Calculated properties

compound; symmetry; system; functional; remark; energy of formation [eV]
SrAl; Cmcm, orthorhombic; V_Sr×, supercell of 32 atoms, under aluminum-rich conditions; hybrid DFT (HSE06); doubtful: it includes the strain energy of another functional's geometry; 0.60